Calculated properties

Task: estimate the r2SCAN with HSE06 band edges result for hydrogen in an interstitial position in wurtzite-derived Mg2SbN3.
Answer: (+/0) level relative to the valence band maximum 2.66 eV and (+/0) level's depth below the conduction band minimum 0.04 eV

Q: What does HSE06 hybrid DFT give for a zirconium dopant on a scandium site in ReO3-type scandium trifluoride?
A: The (+/0) level relative to the valence band maximum is 7.81 eV and the (+/0) level's depth below the conduction band minimum is 0.98 eV.

Q: What does HSE06 hybrid DFT give for interstitial O in BiNbO4 in P-1 (remark: further charges may be stable)?
A: The (0/2-) level relative to the valence band maximum is 1.38 eV and the (0/2-) level's depth below the conduction band minimum is 2.47 eV.

Task: estimate the HSE06 hybrid DFT result for an indium dopant on a cadmium site in Ag2CdGeTe2Se2 in C2, no. 5.
Answer: (+/0) level relative to the valence band maximum 0.79 eV and (+/0) level's depth below the conduction band minimum 0.01 eV